{"compound": "rhombohedral Tl3Ce3NpS8", "space_group": "R-3m", "method": "r2SCAN+rVV10", "volume [Å³/atom]": 29.5}
{"compound": "BaAcSbTe", "space_group": "R3m", "method": "r2SCAN+rVV10", "electrons per atom (filled shells, Ba 5p)": 6.0, "band centre from the valence band top (filled shells, Ba 5p) [eV]": -13.12, "electrons per atom (filled shells, Ac 6d)": 1.9, "electrons per atom (filled shells, Ac 5f)": 0.4, "band centre from the valence band top (filled shells, Ac 5f) [eV]": -2.04, "electrons per atom (filled shells, Sb 5s)": 1.6}
{"compound": "tetragonal CaPd7Ge2", "space_group": "I4/mmm", "method": "r²SCAN", "absorption of a small sphere in water (400 to 700 nm) [μm²/μm³]": 19, "absorption of a small sphere in water (700 to 1350 nm) [μm²/μm³]": 5.5}
{"compound": "CeMg5Ru2", "space_group": "P42/ncm", "system": "99Ru Mössbauer spectrum", "method": "r²SCAN", "isomer shift against Ru metal (Ru) [mm/s]": -0.45, "quadrupole coupling (Ru) [mm/s]": 1.37, "field gradient Vzz (Ru) [×10²¹ V/m²]": 17.7, "field gradient's asymmetry (Ru)": 0.42}